According to r2SCAN, Pu₆TaO₁₂ (R3̄, no. 148) has an atomic volume of 14.7 Å³ per atom.
According to r2SCAN, Rb₂₄Pb₇SnF₄₈ (P1̄, no. 2) has a G of 11 GPa and an E of 28 GPa.
According to r2SCAN, HfTaAlC (P63mc) has a magnetic moment of 0.00 μ_B/atom.
According to r²SCAN+rVV10, CdBe₂S₃ (Fdd2, no. 43) has an atomic volume of 17.4 Å³ per atom.